First-principles data

crystal & symmetry & case & functional & remark & result & experiment \\
\hline
Ta2NS & Amm2 & +2.4% uniaxial strain along [010] & PBEsol & - & volume 13.9 Å³ per atom & - \\
KPb$_{2}$ & No. 227 & - & PBE & without LO-TO splitting & highest zone-center phonon 96 cm⁻¹ & - \\
TaWN$_{2}$ & No. 156 & - & PBE & - & density of states within about 0.4 eV of the Fermi level 0.380 states/eV per atom & - \\
ZrTi$_{2}$Si$_{2}$Ge & No. 65 & uniaxial ε_[100] = +1.5%, ε$_{⊥}$ = 0 & PBE & - & density of states within about 0.2 eV of the Fermi level 0.574 states/eV per atom; energy relative to the unstrained cell 1.881 meV/atom; uniaxial stress, positive in tension 3.039 GPa & - \\
Ga$_{4}$Te$_{2}$SeS & No. 156 & - & PBE+D3(BJ) & - & mean distance to the nearest neighbour 2.502 Å; lattice constant a 3.898 Å; lattice constant c 16.15 Å; mean distance from the Ga site to its 4 nearest neighbours 2.529 Å & - \\
monoclinic InSe & - & - & vdW-DF-cx & without LO-TO splitting & highest zone-center phonon 209 cm⁻¹ & InSe (γ (3R), R3m): highest zone-centre phonon 225 cm⁻¹ (single crystal, A1 nonpolar mode, Raman scattering) \\
Zn4SSeTe2 & No. 111 & - & r2SCAN & - & electron effective mass 0.14 electron masses & - \\
GeF$_{2}$ & No. 62 & (001) plane strained biaxially by -1.5% & PBE+D3(BJ) & - & lattice constant a 8.307 Å; lattice constant b 5.258 Å; lattice constant c 4.433 Å; density 3.795 g/cm³; mean distance to the nearest neighbour 1.903 Å; shortest distance from Ge to its first shell of neighbours 1.860 Å & unstrained GeF2 (orthorhombic, P212121): density 3.64 g/cm³ (298 K) \\